{"formula": "monoclinic TiZn2Ge", "sg": "C2/m", "xc": "r2SCAN+D3(BJ)-ATM", "atomic volume [Å^3/atom]": 14.5}
{"formula": "monoclinic Zn2HgSe2Te", "sg": "Cm", "xc": "HSE06", "atomic volume [Å^3/atom]": 27.0}
{"formula": "SrInGeH", "sg": "P3m1", "xc": "r2SCAN", "atomic volume [Å^3/atom]": 21.9}
{"formula": "rhombohedral barium hafnium sulfide", "sg": "R-3c", "xc": "PBEsol", "atomic volume [Å^3/atom]": 23.9}